First-principles data

RPBE on r2SCAN geometries predicts that Mo impurity in OsAl in Pm-3m (chemical-potential range limited by precipitation of the pure elements or by vacancies forming spontaneously, without other compounds as competing phases) (remark: the same calculation in r2SCAN missed its lab check; this route is in doubt) has an equilibrium activation energy for diffusion by the Os vacancy mechanism, relative to its most stable site (Os-rich limit) of 4.82 eV and an activation energy for Os-vacancy-mediated diffusion at equilibrium under Al-rich conditions, referenced to the most stable site of 3.06 eV.